Computed values

Calculations on Ruddlesden-Popper Ba2SnO4 (space group I4/mmm, No. 139) (+1% [110] uniaxial strain) with r2SCANh yield an absorption edge at α = 10 μm⁻¹ of 5.099 eV, a reflectance at 589 nm of 10.57 %, a refractive index at 589 nm of 1.963, an imaginary part of the refractive index at 589 nm of 0.000, a refractive index at 193 nm of 2.421 and an imaginary part of the refractive index at 193 nm of 0.436. Calculations on reidite (ZrSiO4) (space group I41/a) (at 12 GPa) with r²SCAN yield an absorption edge at α = 10 μm⁻¹ of 5.127 eV, a reflectance at 589 nm of 12.06 %, a refractive index at 589 nm of 2.064, an imaginary part of the refractive index at 589 nm of 0.000, a refractive index at 193 nm of 2.670 and an imaginary part of the refractive index at 193 nm of 0.298. In experiments on ZrSiO4 (zircon, I41/amd) at ambient pressure, the refractive index is 1.92 (at 589 nm, 293 K).